{"formula": "N_O defect near the interface between amorphous Al2O3 and the amorphous In3GaZn2O8 beneath it", "case": "z = 0.2 Å into a-Al2O3 (z = 0 at interface 1), bonding neighbors: 3 Al", "xc": "HSE06 hybrid DFT", "remark": "one site in one model; this method missed its lab check", "isotropic hyperfine coupling constant A_iso of the 14N nucleus with the most spin density, charge state +2 [MHz]": 30.4}
{"formula": "a Ga vacancy near the interface of Si3N4 on the polar faces of Al0.25Ga0.75N", "case": "5.8 Å into the Al0.25Ga0.75N from interface 1, the metal face, (0001), of Al0.25Ga0.75N against Si3N4, at a site bonded to 4 N", "xc": "HSE06 hybrid DFT", "remark": "one site in one model; this method missed its lab check", "isotropic hyperfine coupling constant A_iso of the 14N nucleus with the most spin density, charge state -2 [MHz]": 37.9}
{"formula": "N on O's site near the interface of amorphous Al2O3 on amorphous InGaZn4O7", "case": "2.2 Å into the amorphous InGaZn4O7 from interface 1, at a site bonded to 4 Zn", "xc": "HSE06 hybrid DFT", "remark": "one site in one model; this method missed its lab check", "isotropic hyperfine coupling constant A_iso of the 14N nucleus with the most spin density, charge state +3 [MHz]": 16.3}
{"formula": "an N dangling bond (backed by three Ga) near the interface of Si3N4 on GaN(1-100)", "case": "0.8 Å into the GaN from interface 1", "xc": "HSE06 hybrid DFT", "remark": "one site in one model; the carrier is trapped on other atoms nearby; this method missed its lab check", "isotropic hyperfine coupling constant A_iso of the 14N nucleus with the most spin density, charge state 0 [MHz]": 20.2}